Computed values

HISS predicts that N_Si + H near the SiO2/Si(001) interface (model 2) (distance from interface 1 into the Si: 3.1 Å) (remark: one site in one model; shallow levels aren't counted) has a defect charge stable across the Si bandgap of 0.00 e.

TASK predicts that N on Si's site with added H near the interface of HfO2 on Si(001) (1.8 Å into the Si from interface 1, the upper (001) face of Si against HfO2) (remark: one site in one model; shallow levels aren't counted; includes a wider rearrangement of the stack; its depth differs with its charge) has a defect charge stable across the Si bandgap of 0.00 e.

HISS gives carbon on the silicon site near the Si4O5N2/silicon(001) interface (at a depth of 1.5 Å in amorphous Si4O5N2 from interface 2, with 1 N and 3 O nearest neighbors) (remark: one site in one model; shallow levels aren't counted) a defect charge stable across the Si bandgap of 0.00 e.

HISS gives a regular Hf atom (as a self-trapping site) near the interface of HfO2/SiO2 on Si(001) (model 2) (0.5 Å into the amorphous SiO2 from interface 2, the first interface of SiO2 with HfO2, at a site bonded to 5 O) (remark: one site in one model; shallow levels aren't counted) a defect charge stable across the Si bandgap of 0.00 e.

TASK gives interstitial H near the interfaces of the Hf0.5Zr0.5O2/SiO2 stack on Si(001) (d = 0.7 Å into a-SiO2 from the first SiO2/Hf0.5Zr0.5O2 interface (interface 2), 1×O in the +1 state, 1×Si in the -1 state) (remark: one site in one model; shallow levels aren't counted; includes a wider rearrangement of the stack; its depth differs with its charge) a defect charge stable across the Si bandgap of -1 e.